First-principles data

## alpha-Zr2N2S
r2SCAN meta-GGA results
enthalpy of formation: -1.97 eV/atom

## Li4FeH6 (Im-3m)
r2SCAN meta-GGA results
enthalpy of formation: -0.39 eV/atom

## ScAu8 (I4/mmm)
r2SCAN meta-GGA results
enthalpy of formation: -0.27 eV/atom

## Fe2Ni5Si (P4/mmm)
r2SCAN meta-GGA results
enthalpy of formation: -0.24 eV/atom

## NaBiGe2O6 (R3)
r2SCAN meta-GGA results
enthalpy of formation: -1.63 eV/atom

## Np3Pt2Ga9 (Immm)
r2SCAN meta-GGA results
enthalpy of formation: -0.63 eV/atom

## Cs2TlNbTe4 (I-42m)
r2SCAN+rVV10 results
enthalpy of formation: -0.81 eV/atom

## KScSi2O6 (C2/c)
DFT (PBE) results
enthalpy of formation: -2.87 eV/atom